Simulation summary

MgGa6Al5Nb3O24 in Cm; r2SCAN; shear modulus: 87 GPa; elastic modulus (E): 223 GPa
Sc6O5N in P-3m1; r2SCAN; calculated density: 4.56 g/cm3; energy above the lowest-energy combination of other phases: 65 meV/atom; E_coh per atom: 6.60 eV per atom; DOS at the Fermi level: 0.36 per eV per atom
SrMg2Ga2N4 in P4/m; r2SCAN; magnetic moment per atom: 0.0 Bohr magnetons per atom
Ge4S5 in Immm; r2SCAN+rVV10; spin polarization P of the electric current (P < 0 for minority spin): 0.00 %; r.m.s. velocity on the Fermi surface: 5.32 10⁵ m/s; minimum plasma frequency over all directions: 3.22 eV; ρ × λ: 20.7 10⁻¹⁶ Ω m²; ρ_0λ along the optimal transport axis: 17.4 10⁻¹⁶ Ω m²; ρλ along the worst axis: 25.3 10⁻¹⁶ Ω m²
Na2CaTa2Nb2O8 in P2/m; r2SCAN; r2SCAN λ_ep at 0.05 e⁻/atom doping: 1.00; Allen-Dynes logarithmic average frequency ω_ln for n-type doping of 0.05 carriers per atom, calculated with r2SCAN: 20.5 meV; anisotropic T_c at a doping of 0.05 electrons per atom (r2SCAN): 17.3 K; superconducting critical temperature T_c with 0.05 added electrons per atom in r2SCAN: 16.4 K
AgScSe2 in P-3m1, carriers: holes, per-atom: 0.05; r2SCAN; r2SCAN superconducting transition temperature at a doping of 0.05 holes per atom: 0.1 K; superconducting critical temperature T_c at a hole doping of 0.05 per atom (anisotropic theory, r2SCAN): 0.1 K; EPC constant λ at a p-type doping level of 0.05 holes/atom (r2SCAN): 0.34; r2SCAN logarithmically averaged phonon energy ħω_log at a doping of 0.05 holes per atom: 7.8 meV
TiSn2O4 in P4_2/mbc; TASK; calculated E_g,dir^TASK − E_g,fund^TASK: 0.05 eV
Cs3TaNb2O6F6 in Pc; r2SCAN (remark: without LO-TO splitting); highest Γ-point phonon frequency: 937 cm^-1
ZnAlSbTe in Pmm2; r2SCAN+rVV10; bulk modulus K: 53 GPa
In4Bi3Sb in P4mm; r2SCAN+rVV10; E_f: 0.0 eV per atom
NbMoO4 in P-42_1m; HSE06; volume per atom: 12 Å³/atom
Ba2Sr3P3H(001) surface in C2/m; r2SCAN; ionization potential: 2.6 eV
GaAlP2 in Pmc21; r2SCAN; bulk modulus K: 89 GPa
Pm2Si2O7 in P2_1/c; HSE06 (remark: 4f levels left out); calculated smallest direct band-gap energy E_g,dir: 7.00 eV; calculated band gap with SOC: 6.94 eV
CsAu4Ga4 in I4/m; r2SCAN; bulk modulus K: 68 GPa
La4Ir2Sn3Ge2 in C2/m, (10-1) surface; r2SCAN; specific surface energy: 0.8 J m⁻²